Computed values

With r²SCAN, we obtain for rubidium strontium phosphate (RbSrPO₄) (Pnma) an electron mass parallel to the b-axis of 0.44 m_0, an electron effective mass me* along the c direction of 0.46 m_0 and a conduction-band effective mass along a of 0.48 m_0.